Mo3PtB4 (space group Pmmm, No. 47), +1% uniaxial deformation along [100] by r2SCAN → calculated energy band gap 0.00 eV
In3Al3P4As2 (space group P3m1, No. 156) by PBEsol+D3 → calculated energy band gap 0.90 eV
PbCdSe2 (space group P6_3mc, No. 186), -4.5% uniaxial deformation along [11-20], cell otherwise fixed by LDA → calculated energy band gap 0.75 eV
CuInTe2 (space group I-42d, No. 122), -1.5% uniaxial deformation along [001] by HSE06 → calculated energy band gap 1.03 eV [experimental value: unstrained CuInTe2 (chalcopyrite, I-42d): band gap 0.95 eV (298 K)]
K2HgSnSe4 (space group I-42m, No. 121) by DD-r2SCANH → calculated energy band gap 2.78 eV [experimental value: K2HgSnSe4 (tetragonal): band gap 2.01 eV]
AuAsSe (space group P2_1/m, No. 11), P = 1.5 GPa by LDA → calculated energy band gap 0.00 eV
Zr2IrNiGe4 (space group Pm, No. 6), +3% uniaxial deformation along [001] by r2SCAN → calculated energy band gap 0.00 eV
BaCaP (space group P4/nmm) by LDA (VWN) → calculated energy band gap 0.00 eV
LaCoZn6 (space group P4/mmm, No. 123) by PBEsol+DMFT (remark: not the ground state) → calculated energy band gap 0.00 eV
AsAlNSb (space group P3m1, No. 156), at the lattice parameters of InAlNSb by HSE06 → calculated energy band gap 0.00 eV
AuAg2Sn4 (space group C2/m, No. 12) by SCAN → calculated energy band gap 0.00 eV
La2NiVO6 (space group R-3, No. 148), P = 1.5 GPa by r2SCAN+rVV10 (remark: doubtful: the run may have ended in a false, metastable or unconverged electronic or spin state) → calculated energy band gap 0.00 eV
BaLi4Sb2 (space group R-3m, No. 166), under +6.75% shear between [0001] and [11-20] by HSE06 → calculated energy band gap 0.90 eV
Ga2Al2NAs3 (space group P-4m2, No. 115) by HSE06 → calculated energy band gap 1.17 eV
TlGaSSe (space group P3m1, No. 156), +1.5% uniaxial deformation along [1-100] by LMBJ → calculated energy band gap 0.95 eV
NaSrSb (space group P63/mmc) by HSE12 → calculated energy band gap 0.47 eV
PbZnSSe (space group R3m) by HSE06 → calculated energy band gap 1.12 eV
Pt8Cu3AgGa4 (space group Immm, No. 71), P = 10 GPa by PBEsol → calculated energy band gap 0.00 eV
BaSb2O6 (space group C2/c, No. 15) by HSE06 → calculated energy band gap 4.17 eV
C8H4N2 (space group P2_1/c, No. 14) by HSE06+D3 → calculated energy band gap 4.34 eV
ScHf3C2S2 (space group P3m1, No. 156) by HSE06 → calculated energy band gap 0.00 eV
Li3Y3Pd2PtSi3 (space group Imm2) by HSE06 → calculated energy band gap 0.87 eV
USi3 (space group Pm-3m, No. 221), +0.5% isotropic strain within the (001) plane by LDA+SOC → calculated energy band gap 0.00 eV [experimental value: unstrained USi3 (cubic, Pm-3m): band gap 0 eV (metallic, no gap)]
Ca2NiCd3Ga4 (space group P-4m2, No. 115) by rVV10 → calculated energy band gap 0.00 eV
HfSn2S4Se2 (space group C2/m) by GLLB-SC → calculated energy band gap 1.28 eV
YTaO4 (space group P-4m2) by GW (G0W0@PBE) → calculated energy band gap 3.69 eV [experimental value: YTaO4 (phase not stated): optical gap 5.2 eV (luminescence excitation spectrum)]
In5As3S3 (space group Pmm2, No. 25), +3.6% isotropic strain within the (010) plane by HSE06 → calculated energy band gap 0.97 eV
ZrWCrC (space group P-6m2, No. 187) by BEEF-vdW → calculated energy band gap 0.00 eV
SnS2O8 (space group C2/m, No. 12), P = 3 GPa by GW (G0W0@HSE06) → calculated energy band gap 6.39 eV
Ba2SrRuS6 (space group R-3, No. 148) by PBEsol+SOC → calculated energy band gap 0.00 eV
Ti3CrCN (space group Amm2), spins parallel by HSE06 → calculated energy band gap 0.00 eV
In4SiS3 (space group Cmmm, No. 65) by HISS+SOC → calculated energy band gap 0.00 eV